Within r2SCAN ΔSCF, the Sc_{Si} defect in diamond cubic Si [Fd-3m] (charge +1, atom: Si with 3 Si at 2.32 to 2.46 Å and 1 Sc at 2.57 Å, 2.5 Å from the defect) (remark: such values missed their lab check; one k-point can split like atoms by about 0.3 eV; the frozen core may make Si's shifts 10 to 20% too large) is found to have a ΔBE(Si 2p) vs. defect-free bulk of -0.42 eV, an initial-state contribution to the Si 2p core-level shift relative to the perfect crystal of -0.23 eV and a final-state relaxation contribution to the Si 2p BE shift from the perfect-lattice value of -0.19 eV.
The mean line of the regular Si atoms inside the amorphous SiO2 on the channel's upper face in a stack of HfO2/SiO2 bilayer on (001)-oriented Si0.75Ge0.25 epitaxially strained to the Si lattice was studied in HSE06 ΔSCF (remark: one small model of the interface; the alloy is an ordered stand-in; the frozen core made Si's shifts 12% too large in test molecules; includes this model's interface dipole), where its Si 2p chemical shift from the average binding energy in the bulk-like region of the Si0.75Ge0.25 equals 3.74 eV.
Within HSE06 ΔSCF, a Si atom (bonded to 5 O at 1.65 to 1.84 Å; 1.8 Å from the defect's centre; 2.3 Å into the amorphous SiO2 from the interface) at an O dangling bond (backed by one Si) (charge -1; 2.6 Å into the amorphous SiO2 from the interface) in a stack of structural model 2 of SiO2 on (001)-oriented Si (remark: atoms' shifts narrowly missed their lab check; one small model of the interface; the frozen core made Si's shifts 12% too large in test molecules) is found to have a ΔBE (Si 2p, same atom, with defect minus without) of -1.30 eV.
A Si atom (bonded to 3 Si at 2.33 to 2.36 Å and 1 Ge at 2.43 Å; 0.9 Å into the Si0.75Ge0.25 from the interface) in a stack of SiO2 on Si0.75Ge0.25(110) strained to Si was studied in r2SCAN ΔSCF on HSE06 geometries (remark: atoms' shifts narrowly missed their lab check; one small model of the interface; the frozen core made Si's shifts 12% too large in test molecules), where its Si 2p chemical shift from the average binding energy in the bulk-like region of the Si0.75Ge0.25 equals -0.20 eV.